## GaAl3P4 (P-43m), Ge on Ga's site, an ordered alloy
DD-RSH-CAM results
distance from the Ge atom to its nearest neighbour, P (charge +1): 2.35 Å
displacement of the Ge atom from the lattice site (charge +1): 0.01 Å